Simulation summary

Calculations on Li/P co-doped zinc-blende AlN (12.5% Li and 12.5% P, as fractions of cation sites) (stress-free, one quasi-random Al36Li6P6N48 cell) with r²SCAN+rVV10 (remark: not checked against measurements) yield an energy difference from the wurtzite phase, E − E_wurtzite of -92.2 meV per formula unit.
Calculations on a Si atom occupying a La lattice site complexed with a Sr atom occupying a La lattice site in hexagonal La2O3 [P-3m1, trigonal] (charge +1, spin 1/2, about C1 symmetry, nucleus: La with 7 O at 2.34 to 2.77 Å, 2.77 Å from the atom with the most spin) with DD-PBE0 on HSE06 geometries (remark: a lower, rearranged state exists) yield a N↑ − N↓ in the atom's Voronoi cell of -0.005 electrons.